DFT results

| compound | symmetry | case | functional | remark | result | measured |
|---|---|---|---|---|---|---|
| HfTe2 | P6_3mc | - | optB88-vdW | - | density of states within about 0.2 eV of the Fermi level 0.263 states/eV per atom | - |
| Cs2Sb2TeSe3 | P1 | - | HSE06 hybrid DFT | - | density 4.103 g/cm³; mean distance to the nearest neighbour 2.855 Å; lattice constant a 7.268 Å; lattice constant b 7.370 Å; lattice constant c 7.625 Å; mean distance from the Cs site to its 6 nearest neighbours 3.788 Å | - |
| scheelite-type MoSrO4 | - | under 12 GPa | HSE06 hybrid DFT | - | calculated band gap 5.36 eV | - |
| Co5Hf | Cmmm | - | DFT (PBEsol) | - | lowest optical phonon at the zone centre (negative if imaginary) 111.5 cm⁻¹ | - |
| SrPb4Te5 | R-3m | -0.8% equibiaxial strain in (0001) | DFT (PBEsol) | - | hole mass (harmonic mean over directions) 0.162 m_e; energy relative to the unstrained cell 0.811 meV/atom; mean in-plane stress, positive in tension -0.468 GPa | - |
| InPbCsCl6 | P312 | -0.75% equibiaxial strain in (0001) | HSE06 hybrid DFT | - | lattice constant a 7.158 Å; lattice constant c 7.611 Å; density 3.283 g/cm³; mean distance to the nearest neighbour 2.686 Å; shortest distance from Cl to its first shell of neighbours 2.536 Å; longest distance from Cl to its first shell of neighbours 2.536 Å | - |
| AgF | - | sheet, -2% biaxial strain in its plane | r2SCAN meta-GGA | - | mean distance to the nearest neighbour 2.360 Å; height between the outermost atoms 3.111 Å; shortest distance from Ag to its first shell of neighbours 2.360 Å; longest distance from Ag to its first shell of neighbours 2.360 Å | - |
| BiMgRbCl6 | P312 | under 4.5 GPa | r2SCAN meta-GGA | - | calculated smallest direct gap 4.347 eV | - |
| Ga6Ni2Co3Rh | I4/mmm | - | r2SCAN meta-GGA | doubtful | bulk modulus 177 GPa | - |
| MnMoTa | Imma | - | SevenNet-l3i5 (machine-learned potential) | - | shear modulus (Hill average) 48.49 GPa; Young's modulus (Hill average) 135.1 GPa; Poisson's ratio (Hill average) 0.393; longitudinal speed of sound in a polycrystal 4.786 km/s; transverse speed of sound in a polycrystal 2.012 km/s; elastic Debye temperature 272.7 K | - |
| kyanite (Al2SiO5) | - | under uniaxial strain of -0.8% in the [100] direction | r²SCAN+D4 | - | calculated smallest direct gap 6.804 eV | unstrained Al2SiO5 (kyanite, P-1): band gap 9.4 eV (300 K, normal-incidence specular reflectance) |
| La2Pt8NiPd | P6/mmm | - | HSE06 hybrid DFT | - | density of states within about 0.4 eV of the Fermi level 0.539 states/eV per atom | - |
| μ-Co7Nb6 | - | under 10 GPa | DFT (PBEsol) | - | density of states within about 0.4 eV of the Fermi level 1.221 states/eV per atom; spin polarisation near the Fermi level -0.88 %; largest spin moment on one atom 0.284 μB | - |
| Mg2HgS2Te | Imm2 | - | r2SCAN meta-GGA | doubtful: it includes the strain energy of another functional's geometry | formation energy -1.05 eV per atom | - |
| Rb2LiNF6 | Fm-3m | - | DFT-LDA | - | bulk modulus 63 GPa | - |
| Ag2HgSiSe2Te2 | Pm | -2.4% uniaxial strain along [001] | DFT (PBEsol) | - | volume 27.4 Å³ per atom | - |
| LiNi4Hf | F-43m | - | SevenNet-l3i5 (machine-learned potential) | without LO-TO splitting | highest zone-center phonon 350 cm⁻¹ | - |
| Ga4NP2As | P3m1 | ordered P3m1 structure with 40% unlike-atom pairs | GFN1-xTB (tight binding) | - | energy relative to the P3m1 order with 20% unlike pairs 5.120 meV/atom | - |
| BiNa2CsSe4 | I-42m | - | DFT (PBEsol) | doubtful | static dielectric constant 10.0 | - |
| MnVCaP2 | I-4m2 | - | DFT (PBEsol) | - | magnetic moment 0.32 μB per atom | - |
| LiSb3O4F2 | Amm2 | - | HSE06 hybrid DFT | - | calculated band gap 3.69 eV | - |
| SnTi2Ca2O8 | C2/m | - | r2SCAN meta-GGA | doubtful | electron effective mass 2.23 electron masses | - |
| PtCo4Fe | F-43m | using the NbCo4Pt cell parameters | DFT (PBEsol) | - | bulk modulus 191 GPa | - |
| Sc5Ir6Al | Immm | - | PET-OMat-S (machine-learned potential) | - | volume 16.3 Å³ per atom | - |